First-principles data

Within r2SCAN meta-GGA, monoclinic IrGa (C2/m) is found to have a permittivity at 633 nm (ε1) of 7.1 and a permittivity at 633 nm (ε2) of 19. La2Ni2Zn (C2/c) was studied in r2SCAN meta-GGA, where its permittivity at 633 nm (ε1) equals -2.9 and its permittivity at 633 nm (ε2) equals 22. Mg3Ni2Al (Fd-3m) was studied in r2SCAN meta-GGA, where its permittivity at 633 nm (ε1) equals -11 and its permittivity at 633 nm (ε2) equals 30. Within r2SCAN meta-GGA, tetragonal NiPtZn₂ (I4/mmm) is found to have a permittivity at 633 nm (ε1) of -5.8 and a permittivity at 633 nm (ε2) of 16. cubic VRuRhZn (F4̄3m) was studied in r2SCAN meta-GGA, where its permittivity at 633 nm (ε1) equals 15 and its permittivity at 633 nm (ε2) equals 47. orthorhombic La₃B₄ (Immm) was studied in r2SCAN meta-GGA, where its permittivity at 633 nm (ε1) equals -5.0 and its permittivity at 633 nm (ε2) equals 11. monoclinic Ta₈W₂Mo (C2/m) was studied in r2SCAN meta-GGA, where its permittivity at 633 nm (ε1) equals -0.04 and its permittivity at 633 nm (ε2) equals 18. Within r2SCAN meta-GGA, hexagonal CaHf₃N₄ (P6₃/mmc) is found to have a permittivity at 633 nm (ε1) of -8.3 and a permittivity at 633 nm (ε2) of 3.6. Within r2SCAN+rVV10, La6Sn2NF (Fm-3m) is found to have a permittivity at 633 nm (ε1) of -1.0 and a permittivity at 633 nm (ε2) of 16. orthorhombic CaNi₂Zn₅ (Immm) was studied in r2SCAN meta-GGA, where its permittivity at 633 nm (ε1) equals -11 and its permittivity at 633 nm (ε2) equals 12. tetragonal Pt₇GaGe₂ (I4/mmm) was studied in r2SCAN meta-GGA, where its permittivity at 633 nm (ε1) equals -0.35 and its permittivity at 633 nm (ε2) equals 28. Ca2Ni4GaP3 (P-4m2) was studied in r2SCAN meta-GGA, where its permittivity at 633 nm (ε1) equals -3.5 and its permittivity at 633 nm (ε2) equals 10.